Calculated properties

CsInCl2 (Cmcm, orthorhombic), with the lattice vectors of CsAgCl2
functional: HSE06
theoretical smallest direct gap: 2.093 eV

KAs (P212121), at 3 GPa
functional: HSE06@PBE
theoretical smallest direct gap: 1.494 eV

Mg4CuGaO6 (P2/m, monoclinic)
functional: HSE06
theoretical smallest direct gap: 2.312 eV

Mg5Zn3O8 (R3m, rhombohedral), biaxial ε_∥ = +0.5%, (0001) plane
functional: PBE
theoretical smallest direct gap: 1.808 eV

MgSnO2 (Pm)
functional: PBE+D3(BJ)
theoretical smallest direct gap: 1.730 eV

ScAlGa6O12 (P1, triclinic)
functional: HSE06
theoretical smallest direct gap: 4.425 eV

ZnSe2 (Pa-3, cubic), with the lattice vectors of CdSe2
functional: PBEsol
theoretical smallest direct gap: 0.574 eV

PbSe, 2D form, uniaxial strain of +1% in the sheet plane, transverse to the shortest primitive vector
functional: HSE06
theoretical smallest direct gap: 1.687 eV

cubic K2TeCl6 (Fm-3m, cubic), under 2 GPa
functional: B3LYP
theoretical smallest direct gap: 3.796 eV

GaS (R3m, rhombohedral), with the lattice vectors of GaSe
functional: HSE06@PBE
theoretical smallest direct gap: 1.523 eV
experiment: unstrained GaS (P63/mmc): smallest direct gap 2.8 eV (298 K, approximate one-photon absorption edge)

BaClI (F-43m, cubic), with the lattice vectors of SrClI
functional: GW (G₀W₀@PBE)
theoretical smallest direct gap: 6.379 eV

GeSiC2 (R3m, rhombohedral), biaxial ε_∥ = +1%, (11-20) plane
functional: PBE
theoretical smallest direct gap: 2.636 eV

K2PtC2 (P-3m1, trigonal), uniaxial ε_[11-20] = +3%, ε_⊥ = 0
functional: HSE06@PBE
theoretical smallest direct gap: 1.672 eV

Mg2TiGeO6 (R3, rhombohedral), with the lattice vectors of Mg2SnGeO6
functional: HSE06
theoretical smallest direct gap: 4.695 eV

Ba2ZrTiO6 (P4/mmm, tetragonal), -4.5% biaxial (001) strain at constant perpendicular cell length
functional: LDA
theoretical smallest direct gap: 1.988 eV

fluorite-type SnO2
functional: LDA
theoretical smallest direct gap: 1.817 eV
experiment: SnO2 (P42/mnm): band gap 3.6 eV (bulk)